alpha-MgPd3 [I4/mmm] by linear response in r²SCAN => electron-phonon coupling constant λ 0.36